First-principles data

| crystal | symmetry | system | functional | remark | result | experiment |
|---|---|---|---|---|---|---|
| trigonal PbRuTeO6 | P312, trigonal | -1% biaxial strain in the (0001) plane | HISS | - | theoretical bandgap energy 2.9 eV | - |
| tetragonal AgCuAl2Te4 | I-4, tetragonal | +3% biaxial strain in the (100) plane, other dimensions held | r2SCAN meta-GGA | - | average nearest-neighbor distance 2.687 Å; smallest first-neighbour distance of tellurium 2.657 Å; maximum distance from Te to its first-shell neighbors 2.831 Å | - |
| tetragonal Na2LiPSe4 | I-4, tetragonal | - | rMGGAC | - | direction-averaged hole mass mh (harmonic mean) 1.027 m0 | - |
| tetragonal Er2ScInO | P4/mmm, tetragonal | - | HSE06 hybrid DFT | - | total magnetic moment per atom 1.3 μ_B/atom | - |
| orthorhombic ScAgGaSn | Pmmm, orthorhombic | - | DFT (PBEsol) | - | resistivity ρ at 300 K 14 μΩ-cm | - |
| monoclinic In3GaSe2S2 | Cm, monoclinic | at 6 GPa | DFT-LDA | doubtful: the gap is so narrow that the bands may be crossed or inverted | theoretical lowest direct bandgap 0.561 eV | - |
| ZrRhSb | F-43m | - | DFT (PBEsol) | - | volume per atom 20 Å^3/atom | - |
| cubic AgAu4Sn | F-43m, cubic | - | HSE06 hybrid DFT | - | lowest ω_opt(Γ) (< 0 if imaginary) -45.43 cm-1 | - |
| monoclinic Bi3SbSe6 | Pm, monoclinic | - | DFT-LDA | doubtful: the gap is so narrow that the bands may be crossed or inverted | theoretical bandgap energy 0.1 eV | - |
| hexagonal LiIBr2 | P6_3/mmc, hexagonal | - | rev-vdW-DF2 | - | direction-averaged hole mass mh (harmonic mean) 1.075 m0; c11 24.66 GPa; c12 8.78 GPa; c13 11.09 GPa; c33 93.73 GPa | - |
| Ti2NbBi | P4/mmm | - | DFT (PBEsol) | - | Debye temperature from elastic wave velocities 335.6 K | - |
| Sc3Ga2N5 | C2/m | - | GW (G0W0 from r2SCAN) | - | theoretical lowest direct bandgap 2.677 eV | - |
| trigonal Ti2Si3C5 | P3m1, trigonal | - | DFT (PBEsol) | - | lowest ω_opt(Γ) (< 0 if imaginary) 86.94 cm-1 | - |
| c-Zr3N4 | I-43d, cubic | +1% biaxial strain in the (110) plane | AM05 | - | theoretical lowest direct bandgap 0.671 eV | unstrained Zr3N4 (cubic Th3P4 type, I-43d): band gap 1.6 eV (direct; spectroscopy combined with theory, soft X-ray spectroscopy) |
| Pt4NbV3 | I4/mmm | - | DFT-LDA | - | density of states N(E) averaged over approximately EF ± 0.2 eV 0.717 states/eV per atom | - |
| tetragonal Ca4GeS5 | I4, tetragonal | - | v2-sregTM | doubtful | average electron effective mass 0.44 m0 | - |